Simulation summary

crystal & system & method & remark & result \\
\hline
amorphous phase of Zr$_2$Al$_2$O$_7$ & reaction Al-O + NH3 → Al-NH2 + H-O of one molecule with one Al-O bond, at one 1.78 Å bond picked as typical, with the attacked Al bonded to 5 O, and the leaving O to 2 Al and 1 Zr at angles of 95° and 136° to the bond, before the molecule comes & r2SCAN+rVV10 & a learned potential made the glass & Bader effective charge of the Al being attacked 2.50 e; net Bader charge on the departing O -1.57 e \\
transition state of the gas-phase reaction Hf(CH3)2Cp2 + SiF(OSiH3)3 → Hf(CH3)Cp2F + Si(CH3)(OSiH3)3 & singlet path; second reactant: a molecular model of a fluoride; surface modeled: silica & ωB97X-D3(BJ) & - & breaking hafnium–carbon bond distance 2.31 Å; order of the breaking hafnium-carbon bond from Mayer analysis 0.77; breaking silicon–fluorine bond distance 1.63 Å; order of the breaking silicon-fluorine bond from Mayer analysis 0.91; Hf···F separation in the nascent bond 2.63 Å; Mayer bond index for the forming Hf-F bond 0.11 \\
CO adsorbed on bare monoclinic HfO2(-111) & coverage 0.76 per nm², intact & RPA@PBEsol//r2SCAN+rVV10 & not checked against measurements & adsorption energy (negative if bound) -0.41 eV \\
hydroxylated tetragonal SrTiO3(001), SrO-ended, with 3.3 OH that bridge two Sr and 3.3 lattice OH per nm² & band of the bend of OH bonded to two Sr and Ti (the lower in wavenumber of 2 such; 4 modes per cell), 1.2 nm² cell & rev-vdW-DF2 & not checked against measurements; the real surface's full reconstruction is left out & IR band intensity per simulation cell (electric field along the surface normal) 0.0 km/mol \\
amorphous InGaZnO_x (In/Ga/Zn molar ratio 2/1/2) & In atom (bonded to 7 O at 2.13 to 2.40 Å), defect-free, quenched sample 1 & r2SCAN with semicore states & such values missed their lab check, which had only other elements; a learned potential made the glass & ¹¹⁵In C_Q -208 MHz \\
amorphous SiO$_2$ surface bearing 4.1 OH groups per nm² & reaction C2F3O2* + H* → CF3COOH at a full inhibitor layer of CF3COOH (bound by CF3COOH + OH* → C2O2F3* + H2O; 3.4 per nm²), 1.45 nm² cell & rev-vdW-DF2//r2SCAN+rVV10 & r2SCAN+rVV10 missed its lab check on layers' densities and losses; a lower path may exist; one patch of a glass that a learned potential made; the products lie above the transition state; the slab has a lower form & E$_a$ 0.48 eV \\
reaction Ir(C2H4)2(Cp)* → Ir(cyclo[CCHCHCHCH])(C2H4)2* + H* on Si-terminated IrSi(011) (axes b < a < c) & - & rev-vdW-DF2 & this method puts whole depositions too far uphill; an adsorbed state has a lower form, perhaps behind a barrier & ΔE$_{rxn}$ (species adsorbed separately) -1.45 eV \\
fragmentation pathway [IrCl4]⁺ → IrCl3 + [Cl]⁺ (gas phase) & - & ωB97M-V//ωB97X-D3(BJ) & not checked against measurements & dissociation energy D_0 5.65 eV \\
half-monolayer (2×1) phase of O in triply coordinated sites on Mo(110) & O atom (in C4H10AlO; bonded to C and Al, and to Mo of the surface) of reacted AlMe2(OiPr) (split into C4H10AlO (on Mo and O) and CH3 (on Mo)), coverage 0.89 per nm² & PBEsol ΔSCF on r2SCAN+rVV10 geometries & its lab check passed, but had no case like this; other products may be lower & O 1s XPS peak position on a Fermi-referenced binding-energy scale calibrated with one measured line 531.81 eV \\
zinc-blende Ge$_{0.5}$Si$_{0.5}$ & Li$_\text{Ge}$ & r2SCAN with HSE06 band edges & - & highest thermodynamically stable charge state 0.00 e \\
Hf at the Σ3 (111)[1-10] symmetric tilt grain boundary in fcc Cu & substituting for Cu on the boundary plane, one solute atom per 0.66 nm² & DFT-r2SCAN & this method missed its lab check & segregation energy ΔE$_{seg}$ from a bulk Cu substitutional site (negative if bound) 0.08 eV \\
polar orthorhombic (Pca21) Hf$_{0.5}$Zr$_{0.5}$O$_2$ with Zn on 3.12% of the cation sites and compensating vacancies on 1.56% of the O sites & (001) film at -2% biaxial strain, one quasi-random Zr16Hf15ZnO63 cell, single domain, axis 1 the long one and 3 along the polarization as counted from fluorite & DFT-PBEsol & not checked against measurements & stiffness tensor element c$_{44}$ 81 GPa; stiffness tensor element c$_{55}$ 87 GPa; stiffness tensor element c$_{66}$ 131 GPa \\
amorphous Al2O3 with 7.2 OH per nm² & C atom (bonded to H and 2 C; one of 5 alike) of intact adsorbed benzaldehyde, coverage 0.90 per nm² & HSE06 ΔSCF on r2SCAN+rVV10 geometries & not checked against measurements; one small patch, and a learned potential made the glass; the surface is metastable, as it has a lower form; less sure, as electrons probably drifted into a level that the hole pulls down & core-level C 1s binding-energy shift (relative to C bonded to H and 2 C in gaseous benzaldehyde, 1.39 and 1.39 Å from its heavy neighbours) -0.02 eV \\
gas-phase dissociative electron attachment e⁻ + SbH2Et → SbH2⁻ + C2H5 & - & r2SCAN-D4//ωB97X-D3(BJ) & not checked against measurements & thermochemical threshold at 0 K 0.75 eV \\
RuAl(110) (clean surface) & Al atom (in AlCl2; bonded to 2 Cl, and to 2 Ru of the surface) of reacted AlCl3 (split into AlCl2 (on Ru) and Cl (on Al and Ru)), coverage 1.00 per nm² & RPBE ΔSCF on r2SCAN+rVV10 geometries & its lab check passed, but had no case like this; its calibration, in a metal, may not carry over; other products may be lower & Al 2p3/2 XPS peak position on a Fermi-referenced binding-energy scale calibrated with one measured line 73.32 eV \\
gas-phase bond fission of TiH$_2$Cl$_2$ yielding TiH$_2$Cl + Cl & - & PBE0-D3(BJ)//ωB97X-D3(BJ) & not checked against measurements & ΔE$_{diss}$(0 K) 4.31 eV \\